Calculated properties

Q: What does B2GP-PLYP-D3(BJ)//ωB97X-D3(BJ) give for the gas-phase dissociation ScH(tBu)2 → Sc(tBu)2 + H (remark: not checked against measurements)?
A: The bond dissociation energy (BDE) at 0 K is 3.19 eV.

Task: estimate the r2SCAN ΔSCF on r2SCAN+rVV10 geometries result for a Ti atom (in I3Ti; bonded to 3 I, and to 4 Mo of the surface) of reacted TiI4 (split into I3Ti (on Mo) and I (on Mo)) on bare (110)-oriented molybdenum surface (coverage 0.89 per nm²) (remark: its lab check passed, but had no case like this; its calibration, in a metal, may not carry over; other products may be lower; less sure for a transition metal in a compound).
Answer: Ti 2p3/2 binding energy (referenced to the Fermi level, calibrated to one measured line) 453.69 eV

Q: What does DFT (r2SCAN) give for an O atom (bonded to 3 Ga; 3.50 Å from the defect) at interstitial H (charge +1; as a hydroxyl; nearest metals Ga at 2.5 Å, Ga at 2.5 Å, Ga at 2.8 Å, Zn at 3.1 Å and Zn at 3.3 Å) in amorphous Ga-Zn-O with Ga:Zn = 5:1 (remark: not checked against measurements; a learned potential made the glass; without the cell's charged background, about 0.2 eV higher per unit of positive charge; with the core hole its sign may differ)?
A: The ΔEB(O 1s, initial state) with respect to the pristine-film O average is 0.33 eV and the O 1s BE shift (initial state only, same atom, defective minus pristine) is 0.08 eV.

Q: What does r2SCAN+rVV10 give for the band of the bend of OH bonded to Si (mixed with the motion of the slab's own bonds; Si-O stretch of OH bonded to Si; the 2nd highest in wavenumber of 3 such; one mode per cell) at the reacting site before the step O-H* + Hf(NEtMe)4 → O-Hf(NEtMe)3* + HNEtMe on a-SiO₂ terminated by OH at an areal density of 4.1 nm⁻² (1.5 nm² cell) (remark: not checked against measurements; one small patch, and a learned potential made the glass; less sure, as it couples to atoms that were held)?
A: The infrared band strength per cell for out-of-plane polarisation is 62 km/mol.

Task: estimate the DFT (r2SCAN) result for diffusion of interstitial Fe in periclase (MgO) (path: the lowest for long-range travel, charge 0) (remark: a rival form or path lies close; the supercell may bias an open shell's anisotropy; not checked against measurements).
Answer: lowest principal component of the activation elastic dipole tensor, transition state minus the orientation average of the ground state (positive if the crystal expands) -4.6 eV, middle eigenvalue of ΔP = P_saddle − ⟨P_ground state⟩, with ⟨ ⟩ the average over orientations (positive for lattice expansion) -1.4 eV and largest principal value of the saddle-point elastic dipole tensor relative to the orientationally averaged ground-state dipole tensor (positive for lattice expansion) 2.7 eV

Task: estimate the RPBE//rev-vdW-DF2 result for the elementary step Me-amd* → CH₃NC(CH₃)NCH₂* + H* on Co(0001) (Me-amd: N,N'-dimethylacetamidinate).
Answer: forward barrier Ea,fwd, referenced to the adsorbed reactant 0.76 eV

Task: estimate the ωB97M-V/C-PCM//B3LYP-D4 result for the In–O bond-breaking reaction with two HF in aqueous etching of In₂O₃, modeled by the In(OH)₂(H₂O)-OIn(OH)₂(H₂O) cluster (3 further explicit waters, etchant at 1 mol/L, its parts already together, an alternative to the lowest path found, a path on which the metal first binds the new group) (remark: this method missed its lab check; the metal has fewer neighbors than in many solids, so may react far more easily than its film; the metal may hold too few waters; ωB97M-V's barriers on metals are below measured ones; forms with a further bridge, which can be much lower, were left out).
Answer: activation free energy at 25 °C (largest rise from the reactants or any earlier minimum) 59.5 kJ/mol

Task: estimate the LDA + Landauer transport result for the Co-doped Σ5 (001) twist grain boundary of fcc Ir (substituting for Ir, 2.71 solute atoms per nm²) (remark: the same calculation in r2SCAN missed its lab check on pure metals' clean boundaries; the functionals differ widely on the added resistance; what a magnetic solute adds depends strongly on the functional; the functionals differ on the solute's moment; may not be converged).
Answer: spin-up resistance-area product 1.30 fΩ m² and spin-down resistance-area product 1.22 fΩ m²

Task: estimate the RPBE//rev-vdW-DF2 result for cleavage of Si₃H₈* into SiH₃SiHSiH₃* + H* on a tetragonal WSi₂(112) slab terminated by Si and pre-covered by 4.0 N(CH₃)₂ per nm² (1.24 nm² cell) (remark: the reactant is unbound in this method, so this means little).
Answer: forward barrier Ea,fwd, referenced to the adsorbed reactant 2.31 eV

Q: What does RPBE give for Mo substituted on the Co sublattice at the Si-terminated CoSi₂(111) ‖ Ru(0001) coincidence interface (one solute atom per 0.86 nm², matched at 7:13 surface cells, rotated by 5.2°, Ru strained by 2% and 2%) (remark: the same calculation in r2SCAN missed its lab check; an idealized interface, with no sites tried inside the Ru; the conductor would break within itself first)?
A: The Rice-Wang change in work of separation per solute atom, solute on the CoSi₂ fracture surface (negative if embrittling) is 1.03 eV.

Q: What does r2SCAN + T-matrix and Boltzmann transport give for interstitial F in α-Ga2O3 [R-3c] (charge -1, no free-carrier scattering, 1e20 defects/cm³, 300 K, relaxation-time approximation) (remark: this method missed its lab check on dopants that give free carriers; the defect's scattering is probably a little low)?
A: The cut-off frequency below which phonon modes account for 50% of the lattice heat conduction is 2.5 THz and the MFP at the 50% point of the phonon thermal conductivity accumulation function is 69 nm.

Q: What does binary-encounter-Bethe (BEB) theory on G0W0 levels//ωB97X-D3(BJ) give for gaseous CS2 (name: carbon disulfide) (remark: not checked against measurements)?
A: The energy of the electron-impact ionisation cross-section maximum is 64 eV.

Q: What does a mean-field microkinetic model on RPBE//rev-vdW-DF2 (worse than guessing on published processes) give for Ru growth on Ru(0001) by thermal ALD, half-cycle A: RuF₅, half-cycle B: H₂ (doses: 10 Pa for 2 s then 100 Pa for 10 s, with 5 s purges) (remark: this model missed its lab check; no growth of Ru; that may be false, as this functional puts deposition too far uphill)?
A: The net Ru growth per cycle at 100 °C is 0.00 atoms/nm², the net Ru growth per cycle at 200 °C is 0.00 atoms/nm², the net Ru growth per cycle at 300 °C is 0.00 atoms/nm² and the net Ru growth per cycle at 400 °C is 0.072 atoms/nm².

Task: estimate the HSE06 on r2SCAN+rVV10 geometries result for wurtzite Al0.67Sc0.33N with Mg on 4.17% of the cation sites and Ti on 4.17% of the cation sites (stress-free, one quasi-random Al28Sc16Ti2Mg2N48 cell, uniform polarization reversal through the layered hexagonal structure).
Answer: calculated bandgap (at the transition state) 2.51 eV

Q: What does DD-RSH-CAM give for Pd at an interstitial site (Pdᵢ) in ordered GeSe₀.₂₅S₀.₇₅ [P1̄] (an ordered alloy) (remark: a lower state may be missing; a further charge may be stable; this method missed its lab check)?
A: The lower limit of the stable charge states is 0.00 e.

Task: estimate the BEEF-vdW on rev-vdW-DF2 geometries result for an ordered monolayer of the phosphonic acid C11H25O4P (R-PO(OH)2 → RPO3H* + H*, R = 11-hydroxyundecyl, H* on a surface anion) on bare wurtzite ZnO(10-10) (2.98 molecules per nm², 1 per cell) (remark: not checked against measurements).
Answer: reaction energy per molecule relative to the uncoated surface and gas-phase molecules (negative = favorable) -3.64 eV

Q: What does r2SCAN ΔSCF give for an amorphous mixed oxide of indium, gallium and zinc in the atomic proportions 2:1:1 (defect-free, quenched sample 8) (remark: such values missed their lab check; a learned potential made the glass)?
A: The Δ(ΔBE) vs. crystalline In₂O₃ (mean O 1s BE minus mean In 3d BE) is 0.07 eV, the change in the average O 1s − Ga 2p binding energy difference relative to crystalline β-Ga₂O₃ is -0.45 eV and the Δ(ΔBE) vs. crystalline ZnO (mean O 1s BE minus mean Zn 2p BE) is -0.55 eV.

Task: estimate the r2SCAN + T-matrix and Boltzmann transport result for Sn on As's site in zinc-blende InAs [F-43m] (charge +1, 2 unpaired electrons, no free-carrier scattering, 1e20 defects/cm³) (remark: this method missed its lab check on dopants that give free carriers; the defect's scattering is probably a little low; leaves out scattering by the defect's spin or reorientation; rough, as its electronic state depends on the k-points; the host's gap nearly or wholly closes in this functional; sensitive to a small gap between the defect's levels).
Answer: mean defect scattering rate of 0.5 THz phonons 0.27 ns⁻¹, mean defect scattering rate of 1 THz phonons 19 ns⁻¹, mean defect scattering rate of 1.5 THz phonons 77 ns⁻¹ and mean defect scattering rate of 2 THz phonons 65 ns⁻¹

Task: estimate the hybrid DFT (HSE06) result for o-HfO₂ (Pca2_1) anion-doped with Se on 6.25% of the anion sublattice (stress-free, Hf32O60Se4 cell, single domain, axis 1 the long one and 3 along the polarization as counted from fluorite) (remark: not checked against measurements).
Answer: piezoelectric tensor element e33 -1.45 C m⁻², piezoelectric tensor element e31 -1.22 C m⁻², piezoelectric tensor element e32 -0.76 C m⁻², piezoelectric tensor element e15 -0.14 C m⁻² and piezoelectric tensor element e24 0.39 C m⁻²

Q: What does hybrid DFT (HSE06) give for a H–Mg defect pair (Hᵢ–Mg_{Ti}) in rutile (TiO₂) (charge 0, spin 1/2, about C1 symmetry, nucleus: O with 1 Mg at 2.09 Å and 2 Ti at 2.09 Å, with the most spin) (remark: this charge is never the stable one)?
A: The site-projected net spin of p character (PAW sphere) is 0.708 electrons.

Task: estimate the PBEsol ΔSCF on r2SCAN+rVV10 geometries result for a Cl atom (no bond to the surface; accepting an H bond from O) of reacted Cl2 (split into Cl (on Ge) and Cl (with no bond to the surface)) on Ge(100)-2×1 surface saturated with H–Ge–Ge–OH dimers, all oriented the same way within a row (coverage 0.78 per nm²) (remark: not checked against measurements; other products may be lower).
Answer: Cl 2p3/2 binding energy shift relative to Cl bonded to Cl in gas-phase Cl₂ -6.01 eV

Q: What does HSE06 at r2SCAN's lattice give for a S–O defect pair (S_{C}–O_{C}) in diamond (C) (charge +1, Cs symmetry)?
A: The ⟨d(O–C)⟩ over 2 C neighbors of the defect O is 1.386 angstrom and the ⟨d(S–C)⟩ over 3 C neighbors of the defect S is 1.691 angstrom.

Q: What does G0W0@ωB97X-D3(BJ)//ωB97X-D3(BJ) give for gaseous Hf(CH2SiMe3)Cl3 (name: trichloro(trimethylsilylmethyl)hafnium) (remark: not checked against measurements)?
A: The negative of the energy of occupied level 1 relative to vacuum, counted from the highest, degenerate levels grouped is 10.0 eV, the negative of the energy of occupied level 2 relative to vacuum, counted from the highest, degenerate levels grouped is 11.0 eV, the negative of the energy of occupied level 3 relative to vacuum, counted from the highest, degenerate levels grouped is 11.8 eV, the negative of the energy of occupied level 4 relative to vacuum, counted from the highest, degenerate levels grouped is 11.8 eV, the negative of the energy of occupied level 5 relative to vacuum, counted from the highest, degenerate levels grouped is 12.1 eV and the negative of the energy of occupied level 6 relative to vacuum, counted from the highest, degenerate levels grouped is 12.6 eV.

Q: What does DFT (r2SCAN) give for V_O defect in the interface region of HfSiO₄ on Si(001) (1.2 Å into the amorphous HfSiO4 from interface 2, the lower (001) face of Si against HfSiO4, at a site bonded to 1 Hf + 1 Si, Fermi level at the VBM of Si, against O2 molecules) (remark: one site in one model; not checked against measurements)?
A: The formation energy of the defect with charge q = +1 is 6.45 eV and the formation energy of the defect with charge q = 0 is 5.90 eV.

Task: estimate the ωB97M-V//ωB97X-D3(BJ) result for the gas-phase dissociation PMe2(tBu)⁺ → PMe(tBu) + CH3⁺ (remark: not checked against measurements).
Answer: E_diss at 0 K 5.37 eV

Task: estimate the r2SCAN on HSE06 geometries result for a Bi–Au defect pair (Bi_{Si}–Au_{Si}) in diamond cubic Si [Fd3̄m] (charge +1, spin 3/2, about C3v symmetry, nucleus: Si with 3 Si at 2.34 Å and 1 Au at 2.41 Å, 2.41 Å from the atom with the most spin, mean of 3 alike) (remark: the ground state is unsure).
Answer: spin-up minus spin-down electron count in the atom's Voronoi cell 0.271 electrons

Task: estimate the r2SCAN + harmonic transition-state theory result for a Ge dangling bond backed by two Si and one Ge near the interface of SiO₂ on relaxed Si₀.₅Ge₀.₅(001) (0.5 Å into the Si0.5Ge0.5 from interface 2, total charge +1, reaction: Ge-H + H in a bond of the channel → bare Ge + H2) (remark: one path at one site in one model; the reactants have a lower arrangement; only H's modes are counted; no tunnelling; the same calculation in HSE06 missed its lab check).
Answer: KIE (kH/kD) of the forward reaction at 125 °C 1.9 and KIE (kH/kD) of the forward reaction at 400 °C 1.6

Task: estimate the r2SCAN on HSE06 geometries result for a Zr–Ti defect pair (Zr_{Al}–Ti_{Al}) in wurtzite AlN (charge +1, spin 1/2, about Cs symmetry, nucleus: Ti with 4 N at 1.94 to 2.07 Å, part of the defect and with the most spin) (remark: transition-metal guests' couplings missed their lab check; much of the isotropic part may be the PAW potential's error; the orbital term is left out, and may be large; in a test radical the isotropic part was over 25% off the all-electron value).
Answer: isotropic hyperfine parameter a for ⁴⁷Ti 20.4 MHz

Q: What does PBEsol + defect scattering theory give for interstitial C next to a vacancy of La in LaSi2 [I41/amd] (remark: not checked against measurements)?
A: The isotropic average of the dilute-limit defect resistivity per at.% is 29.3 μΩ cm per at.%.

Task: estimate the binary-encounter-Bethe (BEB) theory on G0W0 levels//ωB97X-D3(BJ) result for gaseous Mo(CO)3(CNMe) (name: tricarbonyl(methyl isocyanide)molybdenum) (remark: not checked against measurements).
Answer: total electron-impact ionization cross section at 50 eV 22.0 Å², total electron-impact ionization cross section at 70 eV 23.5 Å², total electron-impact ionization cross section at 100 eV 23.2 Å², total electron-impact ionization cross section at 200 eV 18.9 Å², total electron-impact ionization cross section at 500 eV 11.4 Å² and total electron-impact ionization cross section at 1000 eV 6.95 Å²

Q: What does HSE06+D3(BJ) give for H_i near the a-HfO₂/1L-WS₂ interface (0.4 Å into the monolayer WS2 from interface 1, bonded to 1 O at charge +1, bonded to 1 Hf at charge -1) (remark: one site in one model; this method missed its lab check)?
A: The A_iso(183W) of the atom with the highest spin population, q = 0 is 43.4 MHz.

Task: estimate the LAK on r2SCAN geometries result for rutile GeO₂ (P42/mnm) doped with Sn on 2.08% of the Ge sites (7.5×10²⁰ cm⁻³) (periodic array of neutral dopants, at the undoped r2SCAN lattice, no spin-orbit coupling) (remark: not checked against measurements).
Answer: ΔE_VBM (doped minus undoped, host cores aligned) -0.007 eV, spectral weight retained by the valence band edge 99 %, fraction of the valence band edge state on tin 0.0 %, change in CBM energy due to doping, with the host atom cores as reference 0.045 eV, unfolded weight at the conduction band edge Ec 99 % and Sn share of the CB edge 1.1 %